{"compound": "S_O near the a-HfO₂/monolayer WS₂ interface", "system": "0.7 Å into the amorphous HfO2 from interface 1, at a site bonded to 2 Hf", "method": "TASK", "remark": "one site in one model; not converged with the cell's size; the same calculation in HSE06 missed its lab check", "transition level above valence band of monolayer WS2 (+2/0) [eV]": 0.79}